## alpha-quartz SiO2 [P3221], pair made of an oxygen-site vacancy and an oxygen-site vacancy (VO–VO), +1 charge state, S = 1/2, symmetry close to C1
r2SCAN on HSE06 geometries results
remark: this charge is never the stable one
integrated spin density summed over all O sites: 0.22 electrons
integrated spin density summed over all Si sites: 0.78 electrons